First-principles data

Q: What does r2SCAN give for Ca₂YMg₂Ge₂O₈(AsO₄) [I4₁/acd]?
A: The shear modulus is 75 GPa and the Young modulus is 190 GPa.

Q: What does r2SCAN give for the (1 2̄ 2) CdSe₃I₂ surface [P1̄] (remark: perhaps lowered by a distortion)?
A: The surface energy γ is 0.09 J m⁻².

Task: estimate the r²SCAN+rVV10 result for the (1 0 1) Cs₂HfO₃ surface [Pnma].
Answer: surface energy γ 0.38 J m⁻²

Task: estimate the r²SCAN+rVV10 result for the (1 1 0) LaTa₂O₆ surface [C2/m].
Answer: E_vac − E_F 3.17 eV